First-principles data

Task: estimate the ωB97M-V//ωB97X-D3(BJ) result for Br atom elimination from SiF2Br upon gas-phase electron capture to leave the SiF2⁻ anion (remark: not checked against measurements).
Answer: thermochemical threshold Eth(0 K) 1.49 eV